Task: estimate the DFT-PBE result for NbSi₂CGe₂ (space group No. 156).
Answer: crystallographic density D_x 5.330 g/cm^3, average distance from each atom to its closest neighbor 2.206 Å, length of lattice vector a 3.123 Å, c 11.30 Å and avg. NN distance at the Nb site (10 neighbors) 2.946 Å

Task: estimate the DFT-PBEsol result for GaAlNAs (space group No. 26).
Answer: crystallographic density D_x 4.812 g/cm^3, average distance from each atom to its closest neighbor 2.068 Å, length of lattice vector a 3.582 Å, cell length b 6.175 Å, c 5.792 Å and avg. NN distance at the As site (4 neighbors) 2.417 Å

Q: What does DFT-PBE give for SiCu₃ (space group No. 221)?
A: The crystallographic density D_x is 7.443 g/cm^3, the average distance from each atom to its closest neighbor is 2.584 Å, the length of lattice vector a is 3.654 Å and the avg. NN distance at the Si site (12 neighbors) is 2.584 Å.

Task: estimate the DFT-PBE result for SnSiC₂ (space group No. 115).
Answer: crystallographic density D_x 5.382 g/cm^3, average distance from each atom to its closest neighbor 1.996 Å, length of lattice vector a 3.327 Å, c 4.762 Å and avg. NN distance at the Sn site (4 neighbors) 2.163 Å